First-principles data

Q: What does RPBE//rev-vdW-DF2 give for the Si2H6* → 2SiH3* step on Si-terminated NiSi2(111) + 9.5 Cl/nm² (simulation cell of 1.15 nm² in the surface plane) (remark: the surface itself rearranges; the layer rearranges into a higher form than its reference, and a lower one may exist; no saddle, and the path may rise further)?
A: The energy of the proposed path's top above the separately adsorbed products is 1.51 eV and the energy of the proposed path's top relative to the gas-phase reactant is 4.31 eV.